Computed values

MoN(PF₃)₂(ad) → Mo(PF₃)₂(ad) + N(ad) on β-Mo₂N(001) (Mo/N-terminated) by rev-vdW-DF2 => Mo-N bond length in the transition state (breaking bond) 2.76 Å, rigid-slab imaginary frequency at the first-order saddle point, given as a positive number 100 cm⁻¹, q_Bader(ads) at the TS -1.81 e, ZPE(TS) − ZPE(reactant state) -0.03 eV